DFT results

Fr2NaScBr2Cl4 (I4/mmm) by PBEsol → C13 9.62 GPa, C33 40.64 GPa, C44 8.75 GPa, νH 0.265, aggregate compressional wave velocity VP 2.832 km/s, S-wave velocity of the polycrystalline material 1.600 km/s
IrPt2Zn (P4/mmm) by PBEsol → C13 214.9 GPa, C33 363.4 GPa, C44 130.9 GPa, direction-averaged Drude plasma frequency 6.319 eV, intraband plasma energy for polarisation parallel to the basal plane 6.307 eV, free-carrier plasma energy in the c direction 6.342 eV
rhombohedral Sc2SbSe (R-3m) by r²SCAN → C13 55.30 GPa, C33 124.2 GPa, C44 62.81 GPa, νH 0.243, aggregate compressional wave velocity VP 5.135 km/s, S-wave velocity of the polycrystalline material 2.992 km/s
trigonal WVS3Te (P3m1) by HSE06+D3(BJ) → C13 22.69 GPa, C33 91.09 GPa, C44 27.24 GPa, largest on-site spin moment 1.174 Bohr magnetons, νH 0.209
tetragonal La2ScAg (P4mm) by PBEsol → C13 29.21 GPa, C33 42.00 GPa, C44 31.50 GPa, direction-averaged Drude plasma frequency 3.814 eV, intraband plasma energy for polarisation parallel to the basal plane 3.985 eV, free-carrier plasma energy in the c direction 3.449 eV
tetragonal CsLiMgTe2 (I-4m2) by PBEsol → C13 11.63 GPa, C33 28.78 GPa, C44 11.30 GPa, νH 0.236, aggregate compressional wave velocity VP 2.912 km/s, S-wave velocity of the polycrystalline material 1.710 km/s
tetragonal MgWRh2 (P4/mmm) by WC → C13 128.3 GPa, C33 223.6 GPa, C44 126.5 GPa, νH 0.261, aggregate compressional wave velocity VP 5.187 km/s, S-wave velocity of the polycrystalline material 2.951 km/s
trigonal Zn2Al2Se5 (P-3m1) by rVV10 → C13 16.82 GPa, C33 61.07 GPa, C44 12.11 GPa, νH 0.291